First-principles data

[r2SCAN meta-GGA] (0001)-oriented trigonal Sc6Sn2O surface (space group P-3m1), 5.1 Å thick film: nearest-neighbor distance averaged over all atoms = 2.439 angstrom, film thickness measured between the outermost atomic centers = 2.718 angstrom, minimum interatomic distance = 2.231 angstrom
[r2SCAN meta-GGA] (010)-oriented monoclinic Hf4Zr2CN5 surface (space group C2/m), 14.5 Å thick film: nearest-neighbor distance averaged over all atoms = 2.217 angstrom, film thickness measured between the outermost atomic centers = 12.76 angstrom, minimum interatomic distance = 2.158 angstrom
[r2SCAN meta-GGA] (11-20)-oriented hexagonal MgSc4C2S surface (space group P-6m2), 5.0 Å thick film: nearest-neighbor distance averaged over all atoms = 2.317 angstrom, film thickness measured between the outermost atomic centers = 4.005 angstrom, minimum interatomic distance = 2.107 angstrom
[r2SCAN meta-GGA] (110)-oriented orthorhombic TiW surface (space group Cmme), 6.4 Å thick film: nearest-neighbor distance averaged over all atoms = 2.613 angstrom, film thickness measured between the outermost atomic centers = 5.033 angstrom, minimum interatomic distance = 2.552 angstrom
[r2SCAN meta-GGA] (110)-oriented cubic TiMnIrSn surface (space group F-43m), 6.5 Å thick film (remark: doubtful): nearest-neighbor distance averaged over all atoms = 2.639 angstrom, film thickness measured between the outermost atomic centers = 5.292 angstrom, minimum interatomic distance = 2.586 angstrom
[r2SCAN meta-GGA] (11-20)-oriented hexagonal MoRu2Co surface (space group P-6m2), 6.7 Å thick film: nearest-neighbor distance averaged over all atoms = 2.499 angstrom, film thickness measured between the outermost atomic centers = 5.473 angstrom, minimum interatomic distance = 2.334 angstrom
[r2SCAN meta-GGA] (010)-oriented monoclinic ScZr5N6 surface (space group C2/m), 14.5 Å thick film: nearest-neighbor distance averaged over all atoms = 2.224 angstrom, film thickness measured between the outermost atomic centers = 12.73 angstrom, minimum interatomic distance = 2.150 angstrom
[HSE06 hybrid DFT] (010)-oriented monoclinic Cu2CdSiS3Se surface (space group Cm), 7.7 Å thick film: nearest-neighbor distance averaged over all atoms = 2.220 angstrom, film thickness measured between the outermost atomic centers = 7.835 angstrom, minimum interatomic distance = 2.059 angstrom